First-principles data

When the reaction C8H17S* + H2 → OctSH + H* at a full inhibitor layer of 1-octanethiol (bound by OctSH → C8H17S* + ½ H2; 5.6 per nm²) on pristine TiN(100) (1.78 nm² supercell) is calculated with rev-vdW-DF2//r2SCAN+rVV10 (remark: r2SCAN+rVV10 missed its lab check on layers' densities and losses), the reaction energy to the adsorbed products, relative to the separated reactants is 1.01 eV, the overall reaction energy, separated reactants to separated products is 2.30 eV, the ΔE, separated reactants → separated products, annealed surface is 2.03 eV and the gaseous product desorption energy is 1.28 eV.

When the reaction O-H* + Y(MeCp)3 → O-Y(MeCp)2* + MeCpH (Y(MeCp)3 = tris(methylcyclopentadienyl)yttrium) at a full inhibitor layer of butanethiol (bound by BuSH + OH* → C4H9S* + H2O; 3.3 per nm²) on amorphous HfO2 film surface with an areal OH density of 6.7/nm² (1.19 nm² supercell) is calculated with rev-vdW-DF2//r2SCAN+rVV10 (remark: not checked against measurements; a surface atom is drawn up, over an unknown barrier; one patch of a glass that a learned potential made; the separated products may be too high), the overall reaction energy, separated reactants to separated products is 0.27 eV.

We ran r2SCAN+rVV10 on the reaction [C5H7O2]* + Ru(chd)(CO)3 → [C5H7O2]Ru(chd)(CO)2* + CO (Ru(chd)(CO)3 = tricarbonyl(1,3-cyclohexadiene)ruthenium) at a full inhibitor layer of acetylacetone (enol) (bound by Hacac → C5H7O2* + ½ H2; 2.7 per nm²), less one molecule per cell, on bare Cu(111) (1.48 nm² cell) (remark: not checked against measurements) and found that its reaction energy to the adsorbed products, relative to the separated reactants is -0.21 eV and its overall reaction energy, separated reactants to separated products is 0.73 eV.

When the reaction [C4H12NSi]* + Mo(MeCp)(CO)2(NO) → [C4H12NSi]Mo(MeCp)(CO)(NO)* + CO (Mo(MeCp)(CO)2(NO) = dicarbonyl(methylcyclopentadienyl)(nitrosyl)molybdenum) at a full inhibitor layer of bis(dimethylamino)dimethylsilane (bound by SiMe2(NMe2)2 + H* → SiC4H12N* + C2H7N; 2.1 per nm²) on amorphous SiO2 film surface with an areal OH density of 4.1/nm² (1.45 nm² supercell) is calculated with ωB97M-V//r2SCAN+rVV10 (remark: not checked against measurements; one patch of a glass that a learned potential made; the slab has a lower form), the reaction energy to the adsorbed products, relative to the separated reactants is 0.14 eV and the overall reaction energy, separated reactants to separated products is 0.32 eV.